DFT results

## Ti3Mn2Al3 [Immm]
r²SCAN results
stiffness coefficient c44: 108 GPa
stiffness coefficient c55: 88.6 GPa
stiffness coefficient c66: 122 GPa